| crystal | space group | system | functional | remark | result |
|---|---|---|---|---|---|
| Rh | Fm-3m | randomly placed As atoms on Rh sites, 12.0 per 100 lattice sites, atoms at rest, averaged over directions | LDA + Kubo-Greenwood on PBEsol geometries | - | residual electrical resistivity 46.4 μΩ·cm; residual resistivity per unit defect concentration 3.9 μΩ cm per % of sites |
| RhSi | Pnma | randomly placed Rh atoms on Si sites, 12.0 per 100 lattice sites, or 24% of the Si sites, atoms at rest, averaged over directions | r2SCAN + Kubo-Greenwood on PBEsol geometries | the host has few or slow carriers, so it may be off severalfold; the lattice partly rebuilt itself on relaxing; a cell changed shape, which a film might not allow; not fully relaxed | residual electrical resistivity 181 μΩ·cm; residual resistivity per unit defect concentration 15 μΩ cm per % of sites |
| Ir | Fm-3m | randomly placed Sn atoms on Ir sites, 5.8 per 100 lattice sites, atoms at rest, averaged over directions | r2SCAN + Kubo-Greenwood on PBEsol geometries | - | residual electrical resistivity 26.5 μΩ·cm; residual resistivity per unit defect concentration 4.6 μΩ cm per % of sites |
| molybdenum (Mo) | Im-3m | randomly distributed substitutional Ta on Mo sites, concentration of 25.0 per 100 host sites, no thermal vibrations, isotropic average | r2SCAN + Kubo-Greenwood on PBEsol geometries | the extrapolation to zero broadening is over 20% unsure; spin-orbit coupling, which is left out, would probably raise it | residual electrical resistivity 6.6 μΩ·cm; residual resistivity per unit defect concentration 0.26 μΩ cm per % of sites |
| amorphous W48Si12C40 (a-W48Si12C40) | - | simulated melt quench, clamped nuclei | PBEsol + Kubo-Greenwood | the same calculation in r2SCAN missed its lab check on glasses; some light atoms bonded to each other; a learned potential made the glass | ρ0 177 μΩ·cm |
| purple plague (AuAl2) | Fm-3m | antisite mixing between the sublattices, LRO parameter 0.00, ordered = 1, random = 0, no phonons, orientation-averaged | r2SCAN + Kubo-Greenwood on PBEsol geometries | not checked against measurements; the lattice partly rebuilt itself on relaxing; a cell changed shape, which a film might not allow; not fully relaxed | residual electrical resistivity 84.5 μΩ·cm |
| CuAl2 | I4/mcm | randomly placed Ni atoms on Cu sites, 6.2 per 100 lattice sites, or 19% of the Cu sites, atoms at rest, averaged over directions | r2SCAN + Kubo-Greenwood on PBEsol geometries | the extrapolation to zero broadening is over 20% unsure; may be somewhat high, as the method gives the perfect crystal a resistivity too | residual electrical resistivity 4.1 μΩ·cm; residual resistivity per unit defect concentration 0.66 μΩ cm per % of sites |
| titanium disilicide (TiSi2) | Fddd | randomly distributed substitutional Ni on Ti sites, concentration 36% on the titanium sublattice, 11.9 per 100 sites overall, frozen ions, orientationally averaged | r2SCAN + Kubo-Greenwood on PBEsol geometries | - | residual electrical resistivity 183 μΩ·cm; residual resistivity per unit defect concentration 15 μΩ cm per % of sites |
| scandium trialuminide (Al3Sc) | Pm-3m | randomly distributed substitutional Si on Al sites, concentration 16% on the aluminum sublattice, 12.0 per 100 sites overall, frozen ions, orientationally averaged | r2SCAN + Kubo-Greenwood on PBEsol geometries | - | residual electrical resistivity 20.0 μΩ·cm; residual resistivity per unit defect concentration 1.7 μΩ cm per % of sites |
| amorphous W45Si30N25 (a-W45Si30N25) | - | simulated melt quench, clamped nuclei | PBEsol + Kubo-Greenwood | the same calculation in r2SCAN missed its lab check on glasses; its elements have begun to separate, so it may depend on the cell's size; quenched so fast that a real film may be bonded otherwise; a learned potential made the glass | ρ0 251 μΩ·cm |
| amorphous CoSi (a-CoSi) | - | melt-quenched, FM initial guess, clamped nuclei, spin channels combined in parallel | r2SCAN + Kubo-Greenwood on PBEsol geometries | the same calculation in PBEsol missed its lab check on glasses; spin mixing could raise it; the true value may be far higher, owing to localization; this functional tends to overestimate metals' moments; a learned potential made the glass | ρ0 363 μΩ·cm |
| ruthenium aluminide (RuAl) | Pm-3m | randomly distributed substitutional F on Ru sites, concentration 12% on the ruthenium sublattice, 6.1 per 100 sites overall, frozen ions, orientationally averaged | LDA + Kubo-Greenwood on PBEsol geometries | many defects may have changed form on relaxing; not fully relaxed | residual electrical resistivity 75.8 μΩ·cm; residual resistivity per unit defect concentration 12 μΩ cm per % of sites |
| nickel monoaluminide (NiAl) | Pm-3m | randomly distributed substitutional B on Al sites, concentration 24% on the aluminum sublattice, 11.8 per 100 sites overall, frozen ions, orientationally averaged | LDA + Kubo-Greenwood on PBEsol geometries | the lattice partly rebuilt itself on relaxing; not fully relaxed | residual electrical resistivity 74.2 μΩ·cm; residual resistivity per unit defect concentration 6.3 μΩ cm per % of sites |
| IrAl | Pm-3m | randomly placed Si atoms on Al sites, 2.8 per 100 lattice sites, or 6% of the Al sites, atoms at rest, averaged over directions | LDA + Kubo-Greenwood on PBEsol geometries | the extrapolation to zero broadening is over 20% unsure; unreliable and perhaps mostly an artifact, as the method gives even the perfect crystal a sizable resistivity | residual electrical resistivity 4.8 μΩ·cm; residual resistivity per unit defect concentration 1.7 μΩ cm per % of sites |
| ruthenium (Ru) | P63/mmc | randomly distributed substitutional Pt on Ru sites, concentration of 3.1 per 100 host sites, no thermal vibrations, isotropic average | LDA + Kubo-Greenwood on PBEsol geometries | - | residual electrical resistivity 3.2 μΩ·cm; residual resistivity per unit defect concentration 1.0 μΩ cm per % of sites |
| amorphous Ru35Mo65 (a-Ru35Mo65) | - | simulated melt quench, clamped nuclei | LDA + Kubo-Greenwood on PBEsol geometries | the same calculation in r2SCAN missed its lab check on glasses; not fully relaxed; a learned potential made the glass | ρ0 98.8 μΩ·cm |
| nickel disilicide (NiSi2) | Fm-3m | randomly distributed substitutional Cu on Si sites, concentration 4% on the silicon sublattice, 2.9 per 100 sites overall, frozen ions, orientationally averaged | PBEsol + Kubo-Greenwood | the extrapolation to zero broadening is over 20% unsure | residual electrical resistivity 14.9 μΩ·cm; residual resistivity per unit defect concentration 5.1 μΩ cm per % of sites |
| cobalt disilicide (CoSi2) | Fm-3m | randomly distributed substitutional Ag on Co sites, concentration 17% on the cobalt sublattice, 5.8 per 100 sites overall, frozen ions, orientationally averaged | r2SCAN + Kubo-Greenwood on PBEsol geometries | - | residual electrical resistivity 13.8 μΩ·cm; residual resistivity per unit defect concentration 2.4 μΩ cm per % of sites |